Computed values

Calculations on TmFe2Si2 (#139) with MS-B86bl yield a net magnetization of 0.66 μ_B/atom. With r²SCAN, we obtain for CrMnIrSi (#216) (remark: doubtful) a net magnetization of 0.50 μ_B/atom. With HISS, we obtain for the (010) surface of La2CoPtO6 (P21/c) (11.6 Å film) a net magnetization of 0.30 μ_B/atom. With rVV10, we obtain for Mg2MnBr6 (#162) a net magnetization of 0.56 μ_B/atom. With r²SCAN, we obtain for NpNi2Ge2(100) surface (#139) (8.0 Å film) (remark: not the ground state) a net magnetization of 0.81 μ_B/atom. Calculations on L12 Fe3Ga (Pm-3m) with LAK yield a net magnetization of 1.87 μ_B/atom. With PBEsol, we obtain for the (0001) surface of VCo3 (P63/mmc) (6.0 Å film) (remark: doubtful) a net magnetization of 0.59 μ_B/atom. Calculations on a sheet of FeCoTe4 (#10) (1 layer) with r²SCAN yield a net magnetization of 0.35 μ_B/atom. With TM, we obtain for MnIrSn (#216) a net magnetization of 1.18 μ_B/atom. With PBEsol, we obtain for the (010) surface of YScFe2CGe2 (Cm) (9.6 Å film) a net magnetization of 0.13 μ_B/atom. Calculations on Co2AgCu(11-20) surface (#160) (7.8 Å film) with r2SCAN+rVV10 yield a net magnetization of 0.96 μ_B/atom. Calculations on a (110) film of V2Ga (about 11 Å thick, with Al for the outermost Ga) with LDA yield a net magnetization of 0.18 μ_B/atom. Calculations on NdScGe (#139) with WC yield a net magnetization of 1.34 μ_B/atom. Calculations on a sheet of MnSnSe4 (#12) (2 layers) with PBEsol+SOC yield a net magnetization of 0.48 μ_B/atom. With PBEsol, we obtain for Fe3GaAl2(110) surface (#123) (8.1 Å film) a net magnetization of 0.70 μ_B/atom. With r²SCAN, we obtain for RuCoNi2(11-20) surface (#187) (7.6 Å film) a net magnetization of 1.15 μ_B/atom.